First-principles data

Crystal, Symmetry, Method, Remark, Total magnetic moment per atom [μB per atom]
C5N6, P3221, r²SCAN+rVV10, -, 0.00
CaGa2S4 (calcium thiogallate), "P21/c, #14", HSE06 hybrid DFT, -, 0.00
intermetallic Ag8Al, "I4/mmm, #139", r2SCAN meta-GGA, -, 0.00
bismuth iridium oxide Bi5Ir2O12, "C2/m, #12", r²SCAN+rVV10, the magnetic order is undecided, 0.00
PbCrO(BO3), Pnma, r²SCAN+U, -, 0.00
intermetallic TbMoFe11, "Imm2, #44", r2SCAN meta-GGA, 4f moments left out, 2.00
intermetallic Li6Ir2Zn, "R-3m, #166", r2SCAN meta-GGA, -, 0.00
tantalum vanadium oxide TaVO5, "Pnma, #62", r2SCAN meta-GGA, -, 0.00